| Formula | Symmetry | Method | Theoretical density [g/cm³] | avg. NN distance r_NN [Å] | Unit-cell edge length a [Å] | Unit-cell edge length b [Å] | c-axis lattice parameter [Å] | Lattice angle β of the conventional cell [°] |
|---|---|---|---|---|---|---|---|---|
| W2Ni3IrCo2 | Pm | DFT (PBEsol) | 14.84 | 2.509 | 5.121 | 4.167 | 5.146 | 119.5 |